Calculated properties

HgIn4As4Se [R3m] by DFT (r2SCAN) (remark: without LO-TO splitting) -> maximum zone-center phonon frequency (no LO-TO splitting) 224 cm^-1
Ag<sub>2</sub>CdGeS<sub>2</sub>Te<sub>2</sub> [Fmm2] by PET-OMat-S (machine-learned potential) (remark: without LO-TO splitting) -> maximum zone-center phonon frequency (no LO-TO splitting) 300 cm^-1